DFT results

## LaFeO3 [P4mm]
rev-vdW-DF2 results
onset of strong absorption (10 per μm): 0.848 eV
reflectance at 589 nm: 23.87 %
refractive index at 589 nm: 2.900
extinction coefficient at 589 nm: 0.162
refractive index at 193 nm: 2.099
extinction coefficient at 193 nm: 0.931